First-principles data

[r2SCAN+U] copper niobate (P-1): principal component of the electric field gradient at the copper site = -14.3 ×10²¹ V/m², asymmetry parameter η of the Cu EFG tensor = 0.10, absolute value of the nuclear quadrupole coupling constant of copper = 75.9 MHz, highest NQR transition frequency for Cu = 38.0 MHz, principal component of the electric field gradient at the niobium site = 8.44 ×10²¹ V/m², asymmetry parameter η of the Nb EFG tensor = 0.81
[r2SCAN meta-GGA] SrLaPt2As2 (P-3m1): per-atom electron population of the occupied As(4s) states = 1.6, occupied As 4s band centre relative to EF = -11.26 eV, per-atom electron population of the occupied As(4p) states = 3.9, occupied As 4p band centre relative to EF = -3.17 eV
[r2SCAN+U+rVV10] Cs2KNiBr6 (P-3m1): Drude plasma frequency = 1.01 eV, rms band velocity at the Fermi level = 2.61 ×10⁵ m/s, resistivity–mean free path product (ρλ) = 128 ×10⁻¹⁶ Ω m², minimum plasma frequency = 0.05 eV, maximum plasma frequency = 1.24 eV, electrical resistivity times electron mean free path (ρ·λ) for transport along the best axis = 85.1 ×10⁻¹⁶ Ω m²
[r2SCAN+U shifted to the HSE06 gap] NaCaCeBr6 (P-31c): direct optical absorption onset E_onset at 1 μm⁻¹ = 6.11 eV, calculated excess of the optical onset over the energy gap = 1.28 eV, direct optical absorption onset E_onset at 10 μm⁻¹ = 7.52 eV, α at 589 nm (direct transitions only) = 0.00 per μm, ideal solar cell efficiency for a 0.5 μm thick absorber with direct absorption only = 0.0 %
[r2SCAN meta-GGA] CaZnIn3 (I4mm): real part of the dielectric function at 633 nm = -2.8, ε2 at 633 nm = 31
[r2SCAN+rVV10] Cs2RbSb2Br9 (P-3m1): first-neighbor distance r(Sb–Br) = 2.67 angstrom, first-neighbor distance r(Rb–Br) = 3.89 angstrom, first-neighbor distance r(Cs–Br) = 3.90 angstrom
[HSE06 hybrid DFT] Rb2Pa2NpSe6 (C2/m): calculated bandgap energy = 0.3 eV
[r2SCAN+U] NaNiInCl6 (P-31c): saturation magnetisation μ_0M_s = 0.11 T